DFT results

[r²SCAN ΔSCF] amorphous InGaZnO4 cooled from the melt at 3 K/ps, In atom (neighbours O at 2.06, 2.09, 2.22, 2.23, 2.26 and 2.26 Å; nearest metal Ga at 3.02 Å; 2.8 Å from the defect) at interstitial H (charge +1; as a hydroxyl; nearest metals Ga at 2.5 Å, Zn at 2.7 Å, Zn at 2.7 Å, In at 2.8 Å and Zn at 2.8 Å) (remark: not checked against measurements; a learned potential made the glass; without the cell's charged background, about 0.2 eV higher per unit of positive charge): In 3d XPS binding energy shift vs. the mean over In atoms in the defect-free film = 0.05 eV